GaAsSiTe (#156) by r²SCAN+rVV10 (remark: doubtful) → average electron effective mass 0.11 m_0
MnNiPdO6 (P312) by rVV10 → average electron effective mass 0.88 m_0
Rb2CuAgZn2Se4 (C2/m) by r²SCAN → average electron effective mass 0.27 m_0
In<sub>6</sub>P<sub>2</sub>As<sub>3</sub>Sb (#115) by AK13 → average electron effective mass 0.06 m_0